Simulation summary

formula  space group  functional  remark  result
delta-TiH2  Fm-3m  DFT (PBE)  doubtful: the cell is unstable against strain in DFT  elastic modulus C$_{11}$ 132.1 GPa; elastic modulus C$_{12}$ 148.5 GPa; elastic modulus C$_{44}$ -2.74 GPa
LaAlO3  P3m1  DFT (r2SCAN)  doubtful: the cell is unstable against strain in DFT  elastic modulus C$_{11}$ 158.9 GPa; elastic modulus C$_{12}$ 134.4 GPa; elastic modulus C$_{13}$ 58.16 GPa; elastic modulus C$_{33}$ 73.63 GPa; elastic modulus C$_{44}$ 31.03 GPa